Simulation summary

NaI(100) on a BaHBr(001) substrate was studied in r2SCAN+rVV10 with HSE06 band edges, where its band offset VBM(film) − VBM(substrate) equals -0.414 eV and its band offset CBM(film) − CBM(substrate) equals -0.0258 eV. Within HSE06 + spin-orbit coupling, ZnSe/Hg0.375Zn0.625S0.6875Se0.3125 on GaAs(001) is found to have a band offset CBM(second layer) − CBM(first layer) of -0.824 eV, a band offset VBM(first layer) − VBM(second layer) of 0.115 eV, a computed Eg(first layer) of 2.32 eV and a computed Eg(second layer) of 1.61 eV. the YP(100)/PbS(100) interface was studied in r2SCAN+rVV10 (remark: this method failed a lab check: work of separation), where its ideal work of separation (W_sep) equals 1.42 J m⁻². Within r2SCAN+rVV10 with HSE06 band edges, CuInS2(110) on a GaP(110) substrate is found to have a band offset VBM(film) − VBM(substrate) of -0.0827 eV and a band offset CBM(film) − CBM(substrate) of -1.11 eV. Within r2SCAN+rVV10 with HSE06 band edges, Fm-3m Pt(110) on Pbam PbZrO3(100) (remark: this method failed a lab check: a barrier's change between two metals on one substrate) is found to have an n-SBH of 2.46 eV and a p-SBH of 1.07 eV. Within r2SCAN+rVV10 with HSE06 band edges, the Ir(100)/cubic C(110) contact, lattice match 3 (remark: this method failed a lab check: a barrier's change between two metals on one substrate) is found to have an n-SBH of 4.13 eV and a p-SBH of 1.18 eV. Within r2SCAN meta-GGA, the Ru/InP(001) contact is found to have an interface energy per unit area of 0.393 J m⁻². Within r2SCAN+rVV10 with HSE06 band edges, P-3m1 SnS2(0001) on P4/nmm BiOF(001) is found to have a band offset VBM(film) − VBM(substrate) of 0.160 eV and a band offset CBM(film) − CBM(substrate) of -1.76 eV. the interface of β-Al0.5In0.25Ga1.25O3 with β-Al1.25In0.5Ga0.25O3, (−201) orientation, at the in-plane lattice constant of β-Ga2O3 was studied in a dielectric-dependent hybrid + spin-orbit coupling (remark: this method failed a lab check: barrier for holes), where its band offset VBM(first layer) − VBM(second layer) equals 0.0368 eV. NaCl(100) on a cubic GeTe(100) substrate was studied in r2SCAN+rVV10 with HSE06 band edges, where its band offset VBM(film) − VBM(substrate) equals -3.52 eV and its band offset CBM(film) − CBM(substrate) equals 2.89 eV. Within r2SCAN+rVV10 with HSE06 band edges, MgAl2O4(100) on a MgO(100) substrate is found to have a band offset VBM(film) − VBM(substrate) of -1.60 eV and a band offset CBM(film) − CBM(substrate) of -1.02 eV. Within r2SCAN+rVV10, the Nb5Se4(110)/AgInSe2(110) interface (remark: this method failed a lab check: work of separation) is found to have an ideal work of separation (W_sep) of 0.706 J m⁻². Within r2SCAN+rVV10 with HSE06 band edges, the CoB(001)/SnO2(100) contact, lattice match 2 (remark: this method failed a lab check: a barrier's change between two metals on one substrate) is found to have an n-SBH of -0.182 eV and a p-SBH of 3.04 eV. Within r2SCAN with HSE06 band edges, the TaN/BeTe(110) contact (remark: this method failed a lab check: a barrier's change between two contacts on one III–V crystal; this method failed a lab check: a barrier's change between two nitrides or other such compounds on Si or Ge) is found to have an n-SBH of 1.99 eV and a p-SBH of 0.417 eV. Within HSE06 + spin-orbit coupling, the interface of InGaAs (In fraction 0.875) with In0.25Al0.75As0.4375Sb0.5625, (001) orientation, at the in-plane lattice constant of In0.625Al0.375As is found to have a band offset CBM(second layer) − CBM(first layer) of 1.19 eV, a band offset VBM(first layer) − VBM(second layer) of -0.124 eV, a computed Eg(first layer) of 0.362 eV and a computed Eg(second layer) of 1.43 eV. Within r2SCAN+rVV10, the TiTe2(0001)/ZrCl2(0001) interface (remark: this method failed a lab check: work of separation) is found to have an ideal work of separation (W_sep) of 0.250 J m⁻². the ScRh3(100)/cubic ZnS(100) contact, lattice match 2 was studied in r2SCAN+rVV10 with HSE06 band edges (remark: this method failed a lab check: a barrier's change between two metals on one substrate), where its n-SBH equals 1.80 eV and its p-SBH equals 1.61 eV. CdIn3GeN5 (space group No. 4) was studied in r2SCAN meta-GGA, where its mean atomic volume equals 15 A^3/atom. Within r2SCAN with HSE06 band edges, RhSi on InAs(001) (remark: this method failed a lab check: a barrier's change between two contacts on one III–V crystal; this method failed a lab check: a barrier's change between two nitrides or other such compounds on Si or Ge) is found to have an n-SBH of -0.334 eV and a p-SBH of 0.583 eV. the Cr3Ge/SiGe(110) contact was studied in r2SCAN meta-GGA, where its interface energy per unit area equals 1.54 J m⁻². Within r2SCAN+rVV10 with HSE06 band edges, HfGeO4(001) with an Ir(001) overlayer is found to have an n-SBH of 2.34 eV. Within r2SCAN+rVV10, Cmc21 Si2N2O(110) on R-3m Sb2Te2Se(0001) is found to have an ideal work of separation (W_sep) of 0.525 J m⁻², a shortest interatomic distance across the interface of 2.68 Å and an interface dipole of 1.30 eV. Within r2SCAN+rVV10, the Al(100)/SrO(100) interface is found to have a shortest interatomic distance across the interface of 1.80 Å and an interface dipole of 2.91 eV. Ni3In (space group P63/mmc) was studied in GGA-PBEsol (remark: the magnetic order is undecided), where its maximum local moment m_max equals 0.19 Bohr magnetons, its magnetic polarization J equals 0.12 T, its magnitude of the spin polarisation of the Fermi-level density of states equals 64 % and its lowest energy among non-FM spin configurations, referenced to FM equals 1 meV per magnetic atom. the a-SiO2–4H-SiC interface was studied in dielectric-dependent PBE0 (remark: a learned potential made the glass), where its computed band gap of the dielectric equals 9.83 eV. Within r2SCAN+rVV10, the RuO2(110)/InAs(110) interface, lattice match 2 is found to have a shortest interatomic distance across the interface of 1.85 Å and an interface dipole of 0.874 eV. Within r2SCAN+rVV10, the GaP(110)/Si(110) interface, lattice match 2 is found to have an ideal work of separation (W_sep) of 2.05 J m⁻², a shortest interatomic distance across the interface of 2.29 Å and an interface dipole of -0.193 eV. the Al(100)/GaP(100) interface, lattice match 3 was studied in r2SCAN+rVV10, where its shortest interatomic distance across the interface equals 2.49 Å and its interface dipole equals -1.38 eV. I41/a CaMoO4(001) on P43212 ZnP2(001) was studied in r2SCAN+rVV10, where its ideal work of separation (W_sep) equals 0.616 J m⁻², its shortest interatomic distance across the interface equals 2.11 Å and its interface dipole equals -0.525 eV. Within r2SCAN+rVV10 with HSE06 band edges, monoclinic HfO2(11-1) on a Ca4Sb2O(001) substrate is found to have a band offset VBM(film) − VBM(substrate) of -4.27 eV and a band offset CBM(film) − CBM(substrate) of 0.0356 eV. Fm-3m SrCl2(110) on R-3m KBiS2(10-14) was studied in r2SCAN+rVV10 with HSE06 band edges, where its band offset VBM(film) − VBM(substrate) equals -1.91 eV and its band offset CBM(film) − CBM(substrate) equals 3.05 eV. Within r2SCAN+rVV10, the Zr3Al3C5(0001)/SrSnO3(010) interface (remark: this method failed a lab check: work of separation) is found to have an ideal work of separation (W_sep) of 3.06 J m⁻².